Computed values

compound	symmetry	theory	result
cubic cesium calcium fluoride (Cs3Ca4F12)	Im-3m	r2SCAN	bare Drude plasma energy 0.59 eV; energy of the lowest-lying plasmon 0.59 eV; width of the transparent window on the high-energy side of the plasmon 9.28 eV; percentage of solar radiation absorbed by an opaque slab 96 %; T_lum (film thickness 10 nm) 100 %; mean imaginary part of the interband dielectric function from 800 to 2500 nm 0.23
Heusler YCu2In	Fm-3m	r2SCAN	bare Drude plasma energy 5.00 eV; energy of the lowest-lying plasmon 13.14 eV; percentage of solar radiation absorbed by an opaque slab 45 %; T_lum (film thickness 10 nm) 25 %; mean imaginary part of the interband dielectric function from 800 to 2500 nm 21
tetragonal calcium nickel aluminum arsenide (Ca2Ni3AlAs4)	P-4m2	r2SCAN	bare Drude plasma energy 3.30 eV; lowest of the three principal unscreened plasma energies 2.10 eV; energy of the lowest-lying plasmon 16.79 eV; percentage of solar radiation absorbed by an opaque slab 53 %; T_lum (film thickness 10 nm) 36 %; bandwidth of hyperbolic dispersion 0.00 eV
monoclinic platinum arsenide (Pt2As)	C2/m	r2SCAN	bare Drude plasma energy 5.41 eV; lowest of the three principal unscreened plasma energies 3.64 eV; energy of the lowest-lying plasmon 15.69 eV; localised surface plasmon Q factor (−ε_1/ε_2) for 633 nm light 0.15; percentage of solar radiation absorbed by an opaque slab 37 %; T_lum (film thickness 10 nm) 21 %
monoclinic Pt-Au-Ga compound Pt2AuGa4	C2/m	r2SCAN	bare Drude plasma energy 6.63 eV; lowest of the three principal unscreened plasma energies 4.87 eV; energy of the lowest-lying plasmon 14.88 eV; localised surface plasmon Q factor (−ε_1/ε_2) for 633 nm light 0.88; percentage of solar radiation absorbed by an opaque slab 32 %; T_lum (film thickness 10 nm) 42 %
orthorhombic lanthanum indium silicide (La2In3Si)	Pmm2	r2SCAN	bare Drude plasma energy 3.04 eV; lowest of the three principal unscreened plasma energies 2.68 eV; energy of the lowest-lying plasmon 12.25 eV; localised surface plasmon Q factor (−ε_1/ε_2) for 633 nm light 0.14; percentage of solar radiation absorbed by an opaque slab 47 %; T_lum (film thickness 10 nm) 31 %
Ca2LaPd9	R-3m	r2SCAN	bare Drude plasma energy 2.93 eV; lowest of the three principal unscreened plasma energies 2.23 eV; energy of the lowest-lying plasmon 8.99 eV; localised surface plasmon Q factor (−ε_1/ε_2) for 633 nm light 0.23; percentage of solar radiation absorbed by an opaque slab 40 %; T_lum (film thickness 10 nm) 24 %
hexagonal yttrium nickel silicide (Y2NiSi3)	P6/mmm	r2SCAN	bare Drude plasma energy 3.36 eV; lowest of the three principal unscreened plasma energies 3.16 eV; energy of the lowest-lying plasmon 15.88 eV; percentage of solar radiation absorbed by an opaque slab 51 %; T_lum (film thickness 10 nm) 28 %; bandwidth of hyperbolic dispersion 0.00 eV
rhombohedral potassium lithium rhodium oxide (KLi6RhO6)	R-3m	r2SCAN	bare Drude plasma energy 0.91 eV; lowest of the three principal unscreened plasma energies 0.75 eV; energy of the lowest-lying plasmon 0.67 eV; width of the transparent window on the high-energy side of the plasmon 0.65 eV; percentage of solar radiation absorbed by an opaque slab 82 %; T_lum (film thickness 10 nm) 73 %
tetragonal Sc-In compound Sc4In	I4/m	r2SCAN	bare Drude plasma energy 2.25 eV; energy of the lowest-lying plasmon 12.96 eV; localised surface plasmon Q factor (−ε_1/ε_2) for 633 nm light 0.20; percentage of solar radiation absorbed by an opaque slab 44 %; T_lum (film thickness 10 nm) 30 %; bandwidth of hyperbolic dispersion 0.00 eV
orthorhombic Zr-Au-Ga compound Zr2Au3Ga	Fmmm	r2SCAN	bare Drude plasma energy 5.02 eV; lowest of the three principal unscreened plasma energies 3.13 eV; energy of the lowest-lying plasmon 13.16 eV; localised surface plasmon Q factor (−ε_1/ε_2) for 633 nm light 0.15; percentage of solar radiation absorbed by an opaque slab 40 %; T_lum (film thickness 10 nm) 22 %
orthorhombic LaNi2PN	Cmcm	r2SCAN	bare Drude plasma energy 3.30 eV; lowest of the three principal unscreened plasma energies 3.09 eV; energy of the lowest-lying plasmon 14.90 eV; percentage of solar radiation absorbed by an opaque slab 49 %; T_lum (film thickness 10 nm) 40 %; bandwidth of hyperbolic dispersion 0.00 eV
monoclinic scandium rhodium carbide (Sc3RhC4)	C2/m	r2SCAN	bare Drude plasma energy 2.08 eV; lowest of the three principal unscreened plasma energies 1.42 eV; percentage of solar radiation absorbed by an opaque slab 54 %; T_lum (film thickness 10 nm) 28 %; mean imaginary part of the interband dielectric function from 800 to 2500 nm 20
La2Au4ZnSn	P-3m1	r2SCAN	bare Drude plasma energy 4.27 eV; lowest of the three principal unscreened plasma energies 3.58 eV; energy of the lowest-lying plasmon 11.69 eV; localised surface plasmon Q factor (−ε_1/ε_2) for 633 nm light 0.19; percentage of solar radiation absorbed by an opaque slab 40 %; T_lum (film thickness 10 nm) 35 %
hexagonal Gd-Zn-Tl compound GdZnTl	P6_3/mmc	r2SCAN	bare Drude plasma energy 4.04 eV; lowest of the three principal unscreened plasma energies 3.47 eV; energy of the lowest-lying plasmon 11.88 eV; percentage of solar radiation absorbed by an opaque slab 45 %; T_lum (film thickness 10 nm) 23 %; bandwidth of hyperbolic dispersion 0.00 eV
tetragonal Zr-Ti-Sn compound ZrTiSn	P4/nmm	r2SCAN	bare Drude plasma energy 3.21 eV; lowest of the three principal unscreened plasma energies 2.22 eV; energy of the lowest-lying plasmon 15.83 eV; percentage of solar radiation absorbed by an opaque slab 47 %; T_lum (film thickness 10 nm) 24 %; bandwidth of hyperbolic dispersion 0.00 eV
tetragonal Yb-Ga compound YbGa6	P4/nbm	r2SCAN	bare Drude plasma energy 4.59 eV; lowest of the three principal unscreened plasma energies 2.90 eV; energy of the lowest-lying plasmon 13.87 eV; percentage of solar radiation absorbed by an opaque slab 37 %; T_lum (film thickness 10 nm) 13 %; bandwidth of hyperbolic dispersion 0.00 eV
hexagonal Ca-Au-Zn compound CaAu2Zn3	P6/mmm	r2SCAN	bare Drude plasma energy 6.68 eV; lowest of the three principal unscreened plasma energies 5.82 eV; energy of the lowest-lying plasmon 8.29 eV; localised surface plasmon Q factor (−ε_1/ε_2) for 633 nm light 1.6; percentage of solar radiation absorbed by an opaque slab 24 %; T_lum (film thickness 10 nm) 39 %
orthorhombic calcium cobalt carbide (Ca2Co5C4)	Fmmm	r2SCAN	bare Drude plasma energy 3.12 eV; lowest of the three principal unscreened plasma energies 2.35 eV; energy of the lowest-lying plasmon 12.03 eV; percentage of solar radiation absorbed by an opaque slab 51 %; T_lum (film thickness 10 nm) 26 %; bandwidth of hyperbolic dispersion 0.00 eV
monoclinic Y-Ni-Al compound Y4NiAl	P2_1/m	r2SCAN	bare Drude plasma energy 2.09 eV; lowest of the three principal unscreened plasma energies 1.82 eV; energy of the lowest-lying plasmon 12.61 eV; localised surface plasmon Q factor (−ε_1/ε_2) for 633 nm light 0.05; percentage of solar radiation absorbed by an opaque slab 44 %; T_lum (film thickness 10 nm) 27 %
orthorhombic yttrium gold silicide (YAu2Si)	Cmcm	r2SCAN	bare Drude plasma energy 3.92 eV; lowest of the three principal unscreened plasma energies 3.12 eV; energy of the lowest-lying plasmon 13.14 eV; percentage of solar radiation absorbed by an opaque slab 48 %; T_lum (film thickness 10 nm) 21 %; bandwidth of hyperbolic dispersion 0.00 eV
tetragonal lanthanum titanium iridium phosphide (La2TiIr3P4)	P-4m2	r2SCAN	bare Drude plasma energy 2.93 eV; lowest of the three principal unscreened plasma energies 0.65 eV; energy of the lowest-lying plasmon 16.98 eV; percentage of solar radiation absorbed by an opaque slab 51 %; T_lum (film thickness 10 nm) 30 %; bandwidth of hyperbolic dispersion 0.00 eV
orthorhombic Sc-Zr compound ScZr2	Cmcm	r2SCAN	bare Drude plasma energy 3.06 eV; lowest of the three principal unscreened plasma energies 2.60 eV; energy of the lowest-lying plasmon 6.92 eV; localised surface plasmon Q factor (−ε_1/ε_2) for 633 nm light 0.02; percentage of solar radiation absorbed by an opaque slab 40 %; T_lum (film thickness 10 nm) 18 %
tetragonal manganese cobalt silicide (MnCoSi2)	P4/mmm	r2SCAN	bare Drude plasma energy 4.14 eV; lowest of the three principal unscreened plasma energies 3.96 eV; energy of the lowest-lying plasmon 23.94 eV; percentage of solar radiation absorbed by an opaque slab 51 %; T_lum (film thickness 10 nm) 30 %; bandwidth of hyperbolic dispersion 0.00 eV